With GGA-PBE, we obtain for GaAlNSb in P3m1 a ΔHf of -0.32 eV atom⁻¹.

Calculations on K2Sn2AsSb in P3m1 (+1% uniaxial deformation along [1-100]) with LDA (remark: doubtful: the gap is so narrow that the bands may be inverted) yield a CBM effective mass of 0.23 m0.

With PET-OMat-S (machine-learned potential), we obtain for In3Ga3P2As4 in Cm an elastic Debye temperature θD of 282.4 K.

Calculations on CuGaSSe in I212121 with rSCAN yield a calculated band gap Eg of 0.62 eV. In experiments on CuGaSSe (I-42d), the optical gap is 1.92 eV (absorption).

Calculations on Ti4Fe2O in C2/m with PET-OMAD-S (machine-learned potential) yield a bulk modulus B0 of 166 GPa.

Calculations on the Au-Ni-Pd-Sn compound AuNiPdSn in P3m1 (-1% isotropic strain within the (11-20) plane) with GGA-PBE (remark: doubtful: the k-mesh, or the interpolation on it, may be too coarse) yield a N(E) within ~0.2 eV of EF of 0.487 states/eV per atom.

With PBE+U, we obtain for K2LiFe3F12 in C2/m a lattice constant a of 12.53 Å, a b-axis lattice constant of 7.456 Å, a c-axis length of 7.297 Å and a lattice parameter β (conventional cell) of 123.7 degrees.

With r²SCAN, we obtain for niobium carbide (Nb5C6) in P63/mcm (same cell size and shape as Nb5N6) a N(E) within ~0.4 eV of EF of 0.336 states/eV per atom.

With PET-OMAD-S (machine-learned potential), we obtain for B33 HfPt in Cmcm a minimum optical phonon frequency ω_min at the Γ point (imaginary modes negative) of 92.79 cm⁻¹.

Calculations on InGaPAs in P-4m2 (-0.75% isotropic strain within the (001) plane) with GFN1-xTB (tight binding) yield a minimum optical phonon frequency ω_min at the Γ point (imaginary modes negative) of 29.89 cm⁻¹.

Calculations on SiC4 in R3m (+1% isotropic strain within the (0001) plane) with MACE-MPA-0 (machine-learned potential) yield a volume per atom of 7.7 Å³/atom.

With PET-OMat-S (machine-learned potential), we obtain for WMo2 in P-3m1 (remark: without LO-TO splitting) a maximum zone-center phonon frequency (no LO-TO splitting) of 233 cm⁻¹.